DFT results

compound, symmetry, case, theory, result
Sr2CdP2, Cmc21, -, "an independent-particle absorption spectrum (r2SCAN, shifted to HSE06's gap)", calculated energy of the absorption threshold above the fundamental gap 0.22 eV
Hg3GeO4, P1, "gap: HSE06, wavelength: 589, thickness: 500", "an independent-particle absorption spectrum (r2SCAN, shifted to HSE06's gap)", calculated energy of the absorption threshold above the fundamental gap 0.53 eV; refractive index at a wavelength of 589 nm 2.21; optical birefringence at 589 nm 0.488
AgIn2SbTe2, I-4m2, -, "an independent-particle absorption spectrum (r2SCAN, shifted to HSE06's gap)", calculated energy of the absorption threshold above the fundamental gap 0.07 eV; optical birefringence at 589 nm 0.255; refractive index at a wavelength of 589 nm 3.28
Ag2BeSiTe4, I-4, "gap: HSE06, wavelength: 589, thickness: 500", "an independent-particle absorption spectrum (r2SCAN, shifted to HSE06's gap)", calculated energy of the absorption threshold above the fundamental gap 0.39 eV; refractive index at a wavelength of 589 nm 3.46; optical birefringence at 589 nm 0.022
K2Fe4O7, P-31m, "gap: HSE06, wavelength: 248, thickness: 500", "an independent-particle absorption spectrum (r2SCAN+U, shifted to HSE06's gap)", calculated energy of the absorption threshold above the fundamental gap 0.52 eV; refractive index at a wavelength of 248 nm 2.18; optical birefringence at 248 nm 0.005
K4CdP2, R-3m, -, "an independent-particle absorption spectrum (r2SCAN, shifted to HSE06's gap)", calculated energy of the absorption threshold above the fundamental gap 0.67 eV
GeTe3, P21/c, "gap: own, wavelength: 589, thickness: 500", r2SCAN meta-GGA, calculated energy of the absorption threshold above the fundamental gap 0.21 eV; calculated EP at the smallest direct gap 0.15 eV; refractive index at a wavelength of 589 nm 3.57; optical birefringence at 589 nm 0.601
Cu2ZnGeTe2S2, Pmn21, -, "an independent-particle absorption spectrum (r2SCAN, shifted to HSE06's gap)", calculated energy of the absorption threshold above the fundamental gap 0.32 eV; optical birefringence at 589 nm 0.219; refractive index at a wavelength of 589 nm 3.59